Calculated properties

| Formula | Space group | Case | Functional | Enthalpy of formation [eV per atom] |
|---|---|---|---|---|
| SBT | Aea2 | - | r2SCAN | -2.60 |
| SrRuO3 | I4/mcm | - | r2SCAN | -2.05 |
| Lu6Ge4O17 | P2/c | - | r2SCAN | -3.01 |
| Nb3Te0.25Pb0.75 | Pm-3n | random alloy | r2SCAN | -0.06 |
| Ca4Ti4O11 | P1 | - | r2SCAN | -3.30 |
| Pb0.25Ir0.75O2 | P42/mnm | random alloy | r2SCAN | -0.91 |
| Ti5Ge1.5Ga1.5 | P63/mcm | random solid solution | r2SCAN | -0.63 |
| Ge1.111Si1.889N4 | P63/m | random solid solution | r2SCAN | -0.86 |
| Ba2TmCu3O6 | P4/mmm | - | r2SCAN | -2.15 |
| Sc8C2N3 | C2/m | - | r2SCAN | -1.26 |
| wolframite-type ScNbO4 | P2/c | - | r2SCAN | -3.36 |
| PaHS2 | R3m | - | r2SCAN+rVV10 | -1.44 |
| (Sb0.875Y0.125)2S3 | Pnma | random solid solution | r2SCAN+rVV10 | -0.57 |
| Cu(AsF6)F | Imma | - | r2SCAN | -2.13 |
| Ba6Pd2Ge | Fmmm | - | r2SCAN+rVV10 | -0.42 |
| IrAlSc (Sc fraction 0.767) | Pm-3m | random solid solution | r2SCAN | -1.09 |
| quadruple perovskite SrCu3Ru4O12 | - | - | r2SCAN | -1.28 |
| Sc2Te1.5Se1.5 | Fddd | random solid solution | r2SCAN+rVV10 | -1.69 |
| stannite-type Cu2HgSnTe4 | - | - | r2SCAN+rVV10 | -0.16 |
| Mg2TaN3 | C2/m | - | r2SCAN | -1.32 |
| Ba3InN | P-1 | - | r2SCAN+rVV10 | -0.56 |
| BiMoS | C2/m | - | r2SCAN+rVV10 | -0.44 |
| TlAg2RuBr8 | P2/m | - | r2SCAN+rVV10 | -0.48 |
| C19H20O | Cmc21 | - | r2SCAN+rVV10 | -0.10 |